Computed values

SiH<sub>4</sub>(ads) → SiH<sub>3</sub>(ads) + H(ads) on WSi<sub>2</sub>(112) (tetragonal, Si termination, Cl precoverage 8.0 nm⁻²), lateral cell area: 1.24 nm²
functional: harmonic transition-state theory on RPBE//rev-vdW-DF2
remark: the layer has a lower arrangement that the search missed; the surface itself rearranges; counts from the reactant's rearranged layer; may include a further rebuilding of the surface
common logarithm of the reaction probability per surface collision from the gas phase at 300 °C, layer blocking not included: -23.9

BH<sub>3</sub>(ads) → BH<sub>2</sub>(ads) + H(ads) on Mo(321) at a Br precoverage of 7.2 nm⁻², lateral cell area: 1.11 nm²
functional: harmonic transition-state theory on r²SCAN+rVV10//rev-vdW-DF2
remark: the same calculation in rev-vdW-DF2 missed its lab check on clean surfaces' barriers; any barrier to entering the layer is left out
common logarithm of the reaction probability per surface collision from the gas phase at 300 °C, layer blocking not included: 0.0

reaction Ni(tmeda)Cl2* → NiCl2* + tmeda* on Ni/Si-terminated NiSi(111) precovered with 7.8 Ni per nm², 1.54 nm² cell, tmeda: tetramethylethylenediamine
functional: harmonic transition-state theory on rev-vdW-DF2
remark: this method missed its lab check on clean surfaces' barriers; the path may rise further; only an estimate, as no saddle converged; may be too fast, as any rise to the separated fragments isn't counted
log10 of the reactive sticking coefficient at 300 °C: 0.0

CH<sub>3</sub>CH<sub>2</sub>OH(ads) → CH<sub>3</sub>CH<sub>2</sub>O(ads) + H(ads) on Ru(0001) at a Cl precoverage of 5.9 nm⁻², lateral cell area: 1.02 nm²
functional: harmonic transition-state theory on r²SCAN+rVV10//rev-vdW-DF2
remark: the same calculation in rev-vdW-DF2 missed its lab check on clean surfaces' barriers; any barrier to entering the layer is left out
common logarithm of the reaction probability per surface collision from the gas phase at 300 °C, layer blocking not included: -1.7

reaction Rh(EtCp)(cod)* → Rh(cyclo[CCH2CH2CHCHCH2CH2CH])(EtCp)* + H* on Rh(211) precovered with 7.9 NH per nm², 1.78 nm² cell, cod: 1,5-cyclooctadiene
functional: harmonic transition-state theory on optB88-vdW//rev-vdW-DF2
remark: the same calculation in rev-vdW-DF2 missed its lab check on clean surfaces' barriers; any barrier to entering the layer is left out; may be too fast, as any rise to the separated fragments isn't counted
common logarithm of the reaction probability per surface collision from the gas phase at 300 °C, layer blocking not included: -0.7

reaction AlCl3* → AlCl2* + Cl* on Al-terminated RuAl(100) precovered with 2.5 Me-amd per nm², 1.61 nm² cell, Me-amd: N,N'-dimethylacetamidinate
functional: harmonic transition-state theory on rev-vdW-DF2
remark: this method missed its lab check on clean surfaces' barriers; the barrier may be too high, as the path starts above the reactants' lowest state; the saddle has no imaginary mode on a rigid slab; may be too fast, as any rise to the separated fragments isn't counted
common logarithm of the reaction probability per surface collision from the gas phase at 300 °C, layer blocking not included: 0.0

reaction Ir(cod)(Cp)* → Ir(cod)* + (Cp)* on Ir(211) precovered with 7.7 O per nm², 1.82 nm² cell, cod: 1,5-cyclooctadiene
functional: harmonic transition-state theory on RPBE//rev-vdW-DF2
remark: any barrier to entering the layer is left out; DFT didn't follow the whole path; may be too fast, as any rise to the separated fragments isn't counted
common logarithm of the reaction probability per surface collision from the gas phase at 300 °C, layer blocking not included: -15.2

reaction PtCl2(CO)2* → PtCl2(CO)* + CO* on Si-terminated PtSi(011) (axes b < a < c) precovered with 3.8 N(CH3)2 per nm², lateral cell area: 1.58 nm²
functional: harmonic transition-state theory on optB88-vdW//rev-vdW-DF2
remark: the same calculation in rev-vdW-DF2 missed its lab check on clean surfaces' barriers; any barrier to entering the layer is left out; DFT didn't follow the whole path; may be too fast, as any rise to the separated fragments isn't counted
common logarithm of the reaction probability per surface collision from the gas phase at 300 °C, layer blocking not included: 0.0

reaction Ni(dmap)2* → Ni(CH3N(CH3)CH2C(CH3)O)(dmap)* + H* on Al/Ni-terminated NiAl(110) precovered with 1.8 CH3CH(CH2)CH3 per nm², 1.64 nm² cell, dmap: 1-dimethylamino-2-propoxide
functional: harmonic transition-state theory on r²SCAN+rVV10//rev-vdW-DF2
remark: the same calculation in rev-vdW-DF2 missed its lab check on clean surfaces' barriers; the barrier may be far too high, as the path may not begin at the reactant's lowest pose; any barrier to entering the layer is left out; may be too fast, as any rise to the separated fragments isn't counted
common logarithm of the reaction probability per surface collision from the gas phase at 300 °C, layer blocking not included: 0.0

the reaction Co(EtCp)2* → Co(cyclo[C(CHCH3)CHCHCHCH])(EtCp)* + H* on Si-terminated CoSi2(111) precovered with 8.1 H per nm², 1.49 nm² cell
functional: harmonic transition-state theory on rev-vdW-DF2
remark: this method missed its lab check on clean surfaces' barriers; the layer has a lower arrangement that the search missed; any barrier to entering the layer is left out; may be too fast, as any rise to the separated fragments isn't counted
common logarithm of the reaction probability per surface collision from the gas phase at 300 °C, layer blocking not included: -4.6

the reaction AlI3* → AlI2* + I* on Al-terminated Al3Ti(110) precovered with 15.0 F per nm², 1.4 nm² cell
functional: harmonic transition-state theory on RPBE//rev-vdW-DF2
remark: the layer has a lower arrangement that the search missed; the surface itself rearranges; the layer rearranges into a higher form than its reference, and a lower one may exist; may include a further rebuilding of the surface; any barrier to entering the layer is left out; only an estimate, as no saddle converged; may be too fast, as any rise to the separated fragments isn't counted
common logarithm of the reaction probability per surface collision from the gas phase at 300 °C, layer blocking not included: -17.5